WMo2STe3Se2 (Cm) by HSE06 (remark: doubtful: it includes the strain energy of another functional's geometry) → energy of mixing from WMo2SSe5 and WMo2STe5 in the Cm structure 3.709 meV/atom